Task: estimate the HISS result for KLi2F3 [Immm, no. 71].
Answer: frequency of the lowest Γ-point optical mode (negative values denote imaginary frequencies) 130.6 1/cm

Q: What does HSE06 hybrid DFT give for In5As4Sb [R3m, no. 160] (+1.5% uniaxial strain along [11-20])?
A: The theoretical band gap is 0.00 eV.

Task: estimate the SevenNet-0 (machine-learned potential) result for Ta2NbPt [Fm-3m, no. 225] (remark: without LO-TO splitting).
Answer: top zone-centre optical mode 144 1/cm

Q: What does HSE06 hybrid DFT give for RbRaF6 [Pm-3, no. 200]?
A: The theoretical band gap is 0.00 eV.

Task: estimate the DFT (PBEsol) result for Mg2ZnSSeTe [C2, no. 5].
Answer: Voigt–Reuss–Hill shear modulus 17.75 GPa, E_VRH 47.64 GPa, highest Gamma-point phonon wavenumber of the calculated cell 325.4 1/cm, Mg3SSeTe–Zn3SSeTe mixing energy (Imm2 endmembers as reference) -2.291 meV per atom, isotropic Poisson ratio (VRH) 0.342 and v_L (polycrystal) 4.400 km s⁻¹

Q: What does HSE06 hybrid DFT give for CaAuNiGe2 [I-4m2, no. 119] (remark: without LO-TO splitting)?
A: The top zone-centre optical mode is 228 1/cm.

Task: estimate the DFT (PBEsol) result for MgCd3Hg2Te6 [P3m1, no. 156].
Answer: Voigt–Reuss–Hill shear modulus 13.10 GPa, E_VRH 35.46 GPa, c11 59.56 GPa, c12 34.05 GPa, c13 26.94 GPa and c33 68.19 GPa

Task: estimate the r2SCAN meta-GGA result for LaPtNiAl [R3m].
Answer: ΔH_f -0.87 eV per atom

Q: What does DFT (PBEsol) give for Be3Zn3S5Se [P3m1, no. 156]?
A: The cell volume per atom is 17.1 Å3/atom.

Q: What does HISS give for RuPdAlGa [Pmmm, no. 47]?
A: The theoretical band gap is 0.00 eV.

Task: estimate the HSE06 hybrid DFT result for MgPbCdZnTe4 [P2/m, no. 10] (on the lattice of MgPbCdSnTe4).
Answer: theoretical minimum direct band gap 1.063 eV

Q: What does DFT (PBEsol) give for RhPd [P-3m1, no. 164]?
A: The phonon-limited basal-plane resistivity at 300 K is 13.21 uOhm cm, the phonon-limited resistivity along the c axis at 300 K is 13.65 uOhm cm, the e-ph coupling constant is 0.414 and the mean free path of electrons at 300 K is 4.454 nm.

Q: What does r2SCAN meta-GGA give for CsK2Bi [Fm-3m, no. 225]?
A: The isotropic Poisson ratio (VRH) is 0.220, the v_L (polycrystal) is 2.458 km s⁻¹, the aggregate shear-wave velocity V_S is 1.472 km s⁻¹ and the Debye temperature from elastic constants is 139.0 K.

Q: What does r2SCAN meta-GGA give for LuSbO4 [Cmmm, no. 65]?
A: The incompressibility is 186 GPa.

Task: estimate the vdW-DF-C09 result for LaRuAsO [P4/nmm].
Answer: density of states within about 0.2 eV of the Fermi energy 0.286 states/eV per atom

Task: estimate the r2SCAN meta-GGA result for BaPAs [P21/m].
Answer: average distance from the P site to its 2 nearest neighbors 2.313 Å

Task: estimate the HSE06 hybrid DFT result for Hf2TaIrO8 [Cmm2, no. 35].
Answer: theoretical minimum direct band gap 2.493 eV

Task: estimate the HSE06 hybrid DFT result for W3Al2 [P4/mbm] (remark: doubtful: it includes the strain energy of another functional's geometry).
Answer: ΔH_f 0.26 eV per atom

Q: What does PBEsol+DMFT give for scandium orthovanadate (ScVO4) [Cmcm, no. 63]?
A: The largest long-lived d-shell local moment in the paramagnetic state is 0.062 Bohr magnetons and the largest instantaneous d-electron local moment is 1.472 Bohr magnetons.

Q: What does rSCAN give for ScW5 [Cmmm, no. 65]?
A: The density of states within about 0.2 eV of the Fermi energy is 0.623 states/eV per atom.

Task: estimate the DFT (PBEsol) result for SrPt2Al9 [P6/mmm].
Answer: density of states within about 0.4 eV of the Fermi energy 0.380 states/eV per atom, Voigt–Reuss–Hill shear modulus 40.26 GPa, E_VRH 104.6 GPa, c11 156.3 GPa, c12 89.03 GPa and c13 48.44 GPa

Q: What does DFT (PBEsol) give for Cd4SSeTe2 [R3m, no. 160] (+1% biaxial strain in the (0001) plane, other dimensions held)?
A: The frequency of the lowest Γ-point optical mode (negative values denote imaginary frequencies) is 24.65 1/cm.

Q: What does DFT (PBEsol) give for MgCu2SiS4 [I-42m, no. 121] (+1.5% biaxial strain in the (001) plane)?
A: The static relative permittivity is 9.3.

Q: What does r2SCAN meta-GGA give for BaSrCaF6 [Imm2, no. 44] (remark: doubtful)?
A: The hole effective mass m_h* harmonically averaged over directions is 4.025 m0.